Simulation summary

AlAs, (110) surface, 10.0-Å-thick slab | GGA-PBEsol | surface energy 0.82 J/m²
ordered In0.5Al0.5Sb [P3m1], (11-20) surface, 8.9-Å-thick slab | HSE06@PBE | electron affinity 3.66 eV
ordered Cs0.5Na0.5F [R-3m], (11-20) surface, 3.8-Å-thick slab | HSEsol | electron affinity 0.90 eV
Si2GeO6 [C2], Ge-site Ag, substitution level 1/4 | GGA-PBE | lattice constant a 8.898 Å | lattice constant b 4.970 Å | lattice constant c 5.724 Å | mean distance from the doped site to its 4 nearest neighbours 1.987 Å | change in volume per atom 3.168 %
zinc-blende GaP [F-43m], (110) surface, 9.7 Å film | HSE06@PBE | electron affinity 4.09 eV; vs observed: electron affinity = 3.45 eV (single crystal, (110) face, cleaved surface, approximate preliminary value, photoemission)
ordered BiBr0.5I2.5 [Cm], 2D sheet, number of layers: 1 | PBE+D3(BJ) | mean distance to the nearest neighbour 3.022 Å | height between the outermost atoms 3.700 Å | lattice constant a 7.522 Å | lattice constant b 12.89 Å
Sc2GaN3 [Immm], (010) surface, 4.5-Å-thick slab | GGA-PBEsol | electron affinity 2.73 eV
CuPt-type In0.5Ga0.5As, In-site Pb, substitution level 1/7 | GGA-PBE (remark: doubtful: it includes the strain energy of another functional's geometry) | substitution energy 0.90 eV